compound	symmetry	case	theory	remark	isotropic ¹⁷⁷Hf hyperfine coupling a [MHz]	axial ¹⁷⁷Hf hyperfine coupling b (A∥ = a + 2b) [MHz]
monoclinic hafnium oxide	P2$_{1}$/c, monoclinic	Hf self-interstitial ($\mathrm{Hf_{i}}$), charge -1, spin 1/2, about C1 symmetry, nucleus: Hf with 7 O at 2.04 to 2.25 Å, 5.16 Å from the atom with the most spin	r²SCAN on HSE06 geometries	hardly checked against measurements for such a metal; the orbital term is left out, and may be large; the isotropic part lacks core polarization	19.4	0.41
monoclinic HZO (HfZrO$_{4}$)	Pc, monoclinic	oxygen–zirconium divacancy (VO–VZr), polar orthorhombic phase, Hf and Zr in alternate (001) planes, charge -3, spin 1/2, on the O site with 1 Hf and 2 Zr at a mean 2.11 Å, about C1 symmetry, nucleus: Hf with 7 O at 2.04 to 2.25 Å, 6.07 Å from the atom with the most spin	PBEsol on HSE06 geometries	the isotropic part lacks core polarization	11.6	0.25
zircon-type hafnium silicate	-	vacant Si site (VSi), charge 0, spin 1, about C1 symmetry, nucleus: Hf with 8 O at 1.97 to 2.36 Å, 4.19 Å from the atom with the most spin	hybrid DFT (HSE06)	a lower, rearranged state exists; the state is in doubt; the isotropic part lacks core polarization	6.12	0.64
silicon (Si)	-	interstitial Hf ($\mathrm{Hf_{i}}$), charge +1, spin 3/2, about Td symmetry, nucleus: Hf with 10 Si at 2.51 to 2.80 Å, part of the defect and with the most spin	r²SCAN on HSE06 geometries	hardly checked against measurements for such a metal; the orbital term is left out, and may be large; the isotropic part lacks core polarization	5.92	0.00